First-principles data

Q: What does HSE06 give for TiWPtAl3 (space group Amm2)?
A: The V/N is 15 Å^3/atom.

Task: estimate the PET-MAD-S 1.6 (machine-learned potential) result for cubic Na₄BrF₃ (space group Pm3̄m, #221).
Answer: ΔH_f -2.5 eV atom⁻¹

Task: estimate the PBEsol result for MgGa2Zn2 (space group I4/mmm).
Answer: density of states within about 0.2 eV of the Fermi energy 0.276 states/eV per atom

Task: estimate the PBEsol+D3 result for monoclinic Ga₂In₂Te₃Se₃ (space group Cm, #8) (remark: doubtful: it includes the strain energy of another functional's geometry).
Answer: excess enthalpy over a mechanical mixture of Cmc21 InGaSe₃ and Cmc21 InGaTe₃ 21.61 meV atom⁻¹